Calculated properties

compound; space group; system; theory; calculated energy gap [eV]
BeGeAs2; I-42d; -; r2SCAN+rVV10; 0.9
LaYCN₂O₂; P3m1; -; DFT-HSE06; 5.1
RbBrF₂; P6₃/mmc; -; DD-RSH-CAM; 8.0
Ba2MgS2Cl2; I4/mmm; -; evGW0@r2SCAN; 4.3
LaAgSn; P6₃mc; -; PBEsol+SOC; 0.0
V₄PtZn; P4/mmm; -; PBEsol+DMFT; 0.0
V₅Ge; Cmmm; -; AM05; 0.0
InTi₃Ag₂; P4/mmm; -; DFT-HSE06; 0.0
Pb₄Se₃Te; R3̄m; -; MS1; 0.6
Cs3Au3P2; R-3m; +2.25% uniaxial strain along [11-20]; DFT-r2SCAN; 1.4
HfFeCoGa; F4̄3m; -; DFT (LDA); 0.0
AsS₂; P2₁; -; PBEsol+D3; 1.1